DFT results

1. stannite BeCu2S4Sn: BSE on r²SCAN Be K-edge XLD 6.17 Mb, BSE core-exciton binding energy of the first Be K-edge peak -2.1 eV
2. rhombohedral C3Ti2V2 (R-3m): r2SCAN meta-GGA ratio of the two largest principal plasma energies (smaller/larger) 1, α_sol (flat surface) 45 %, T_vis (daylight, 10 nm thick film) 22 %, plasmonic quality factor −ε_1/ε_2 at 633 nm 0.00, reflectance R at λ = 633 nm 54 %, absolute reflectance anisotropy between polarizations at 633 nm 3 points
3. rhombohedral O9Te4 (R-3): G0W0 with spin-orbit coupling calculated bandgap energy 4.16 eV
4. chalcopyrite silver gallium sulfide: AMSET without the carriers' screening of phonons (r²SCAN's bands fitted to HSE06's, with spin-orbit coupling) Fröhlich scattering fraction for holes in the impurity-free crystal at 600 K 88 %, p-type power factor anisotropy at 600 K (AMSET, best-axis peak over worst-axis value at the same doping) 1.6, AMSET best-axis power factor S²σ at optimal hole doping at 600 K 11.7 μW/(cm K²), hole conductivity σ_p from AMSET (10¹⁹ holes/cm³, 600 K) 9 S/cm, μ_h (p = 10¹⁹ cm⁻³, 600 K, AMSET) 5 cm² V⁻¹ s⁻¹